Compound & Symmetry & Functional & Result \\
\hline
Cr1 Pd2 Se6 & C2/m & r2SCAN + spin-orbit coupling & orbital moments (spins along [1 0 −0.12], Cr) -0.001 μB; orbital moments (spins along b, Cr) -0.019 μB \\
Cr1 F6 Sn2 & C2/c & r2SCAN + spin-orbit coupling & orbital moments (spins along [−0.84 0 1], Cr) -0.027 μB \\
Cr1 Mg1 Pt6 & P4/mmm & r2SCAN + spin-orbit coupling & orbital moments (spins along c, Cr) 0.094 μB; orbital moments (spins along a, Cr) 0.097 μB \\
Ca1 Cr1 Ge3 & P63/mmc & r2SCAN + spin-orbit coupling & orbital moments (spins along c, Cr) -0.004 μB; orbital moments (spins along a, Cr) -0.010 μB \\
Co1 Cr1 Ga1 Mn1 & Imm2 & r2SCAN + spin-orbit coupling & orbital moments (spins along b, Cr) -0.009 μB; orbital moments (spins along b, Mn) 0.010 μB; orbital moments (spins along a, Cr) -0.010 μB; orbital moments (spins along a, Mn) 0.012 μB \\
Mn1 Ni1 P2 Sr1 & I-4m2 & r2SCAN + spin-orbit coupling & orbital moments (spins along c, Sr) -0.003 μB; orbital moments (spins along c, Mn) -0.007 μB; orbital moments (spins along c, P) -0.004 μB; orbital moments (spins along a, Sr) -0.001 μB; orbital moments (spins along a, Mn) 0.009 μB \\
Fe1 Mn1 & Pmmn & r2SCAN + spin-orbit coupling & orbital moments (spins along c, Mn) 0.005 μB; orbital moments (spins along c, Fe) 0.051 μB; orbital moments (spins along a, Mn) 0.006 μB; orbital moments (spins along a, Fe) 0.046 μB \\
Fe1 Hf1 Sc2 & Cmcm & r2SCAN + spin-orbit coupling & orbital moments (spins along a, Sc) 0.008 μB; orbital moments (spins along a, Hf) -0.013 μB; orbital moments (spins along a, Fe) 0.044 μB; orbital moments (spins along b, Sc) 0.006 μB; orbital moments (spins along b, Hf) -0.026 μB; orbital moments (spins along b, Fe) 0.038 μB \\